| formula | space group | system | method | net magnetic moment of the simulation cell (spin only) [μ_B] | max. atomic spin moment m_s [μ_B] |
|---|---|---|---|---|---|
| MgAl₂O₄ | #63 | C-for-O substitution (next to 3 Al), 6.25% C | AM05 | 1.999 | 0.729 |